Calculated properties

vdW-DF gives Pd3Bi2Se2 [C2/m] (+1.5% uniaxial strain along [001]) a density of states N(E) averaged over approximately E_F ± 0.4 eV of 0.386 states/eV per atom, an energy relative to the unstrained structure of 0.815 meV per atom and a uniaxial stress (tension positive) of 0.702 GPa.

WC gives tetragonal Fe2Pt5Zn [I4/mmm] (ferromagnetic) a density of states N(E) averaged over approximately E_F ± 0.4 eV of 0.784 states/eV per atom, a spin polarisation near the Fermi level of -10.70 % and a largest on-site spin moment of 2.939 Bohr magnetons.

HSE06 gives cubic HfB12 [Fm-3m] a density of states N(E) averaged over approximately E_F ± 0.4 eV of 0.081 states/eV per atom.

r2SCAN gives trigonal HfNbMo2N4 [P3m1] a density of states N(E) averaged over approximately E_F ± 0.4 eV of 0.496 states/eV per atom.

r2SCAN gives orthorhombic USSe [Pnma] (+1% uniaxial deformation along [100]) a density of states N(E) averaged over approximately E_F ± 0.4 eV of 0.487 states/eV per atom, a spin polarisation near the Fermi level of 95.37 % and a largest on-site spin moment of 1.927 Bohr magnetons.

r2SCAN predicts that trigonal Ta3Co7NiAl [P3m1] has a density of states N(E) averaged over approximately E_F ± 0.4 eV of 0.989 states/eV per atom, a spin polarisation near the Fermi level of -20.53 % and a largest on-site spin moment of 1.727 Bohr magnetons.

r2SCAN gives monoclinic W5Te8 [C2/m] (+0.75% uniaxial deformation along [001]) a density of states N(E) averaged over approximately E_F ± 0.4 eV of 0.529 states/eV per atom, an energy relative to the unstrained structure of 0.506 meV per atom and a uniaxial stress (tension positive) of 0.868 GPa.

BEEF-vdW gives monoclinic Mg8Pt4Pd2LiZn [P2/m] a density of states N(E) averaged over approximately E_F ± 0.4 eV of 0.335 states/eV per atom.

PBEsol predicts that monoclinic In4SiS3 [P2/c] has a density of states N(E) averaged over approximately E_F ± 0.4 eV of 0.250 states/eV per atom, a Hill-averaged shear modulus G_H of 31.31 GPa, a Hill Young's modulus E_H of 80.99 GPa, a highest Gamma-point phonon wavenumber of the calculated cell of 284.0 cm⁻¹, an energy relative to the I4/mmm ordering of 9.818 meV per atom and a Poisson's ratio (Voigt–Reuss–Hill average) of 0.293.

r2SCAN predicts that monoclinic Au6Sn5 [C2/c] (+1.5% biaxial strain parallel to (001)) has a density of states N(E) averaged over approximately E_F ± 0.4 eV of 0.371 states/eV per atom, an energy relative to the unstrained structure of 0.607 meV per atom and an avg. in-plane stress (+ = tension) of -0.141 GPa.

AM05 predicts that CrNi3Te4 [R3m] (spins parallel) has a density of states N(E) averaged over approximately E_F ± 0.4 eV of 0.763 states/eV per atom, a spin polarisation near the Fermi level of -12.74 % and a largest on-site spin moment of 1.097 Bohr magnetons.

MS-PBEl gives orthorhombic Yb3Ag2HgGe3 [Ima2] a density of states N(E) averaged over approximately E_F ± 0.4 eV of 0.479 states/eV per atom.